First-principles data

Crystal & Space group & Theory & Formation energy [eV/atom] \\
\hline
Au$_2$Sr$_2$PAs & P$\bar{6}$m2 & DFT (r2SCAN) & -1.05 \\